Computed values

crystal  symmetry  case  theory  remark  isotropic hyperfine parameter a for ²⁷Al [MHz]  ²⁷Al anisotropic hyperfine constant b (A∥ = a + 2b) [MHz]
α-Al2O3  R-3c  Ca on Al's site, charge +2, spin 3/2, about C3 symmetry, nucleus: Al with 6 O at 1.80 to 2.13 Å, 2.13 Å from the atom with the most spin, mean of 3 alike  PBEsol on HSE06 geometries  the ground state is unsure; the isotropic part lacks core polarization  -5.03  0.09
wurtzite AlN  P63mc  Si on Al's site next to Zr on Al's site, charge 0, spin 1, about C1 symmetry, nucleus: Al with 4 N at 1.83 to 1.90 Å, 3.21 Å from the atom with the most spin  DFT-HSE06  the isotropic part lacks core polarization  14.1  0.77